Simulation summary

| Crystal | Case | Method | Remark | Hf 4f7/2 binding energy shift relative to the substrate peak [eV] | Initial-state contribution to the Hf 4f7/2 core-level shift relative to the substrate peak [eV] | Screening component of the substrate-referenced hafnium 4f7/2 binding-energy shift [eV] |
|---|---|---|---|---|---|---|
| hydroxylated monoclinic HfO2(-111), with 2.3 terminal OH and 2.3 bridging OH per nm² | surface Hf atom (bonded to 6 O, and to F of the adsorbate; 1.9 Å below the adsorbate-free surface's top heavy atom) beside intact adsorbed SF6, coverage 0.76 per nm² | r²SCAN ΔSCF on r²SCAN+rVV10 geometries | its lab check passed, but had no case like this; less sure for a transition metal in a compound | -0.09 | -0.19 | 0.10 |